Formula & Method & Remark & Step-foot adsorption energy, E_ads = E(slab+atom) − E(slab) − E(atom) [eV] \\
\hline
Mo monomer at a close-packed step on Nb(110) & RPBE & the same calculation in r2SCAN+rVV10 missed its lab check on metal adatoms; the adatom is metastable, as it's lower once it enters or rearranges the surface; the slab's magnetism may be an artefact & -5.061 \\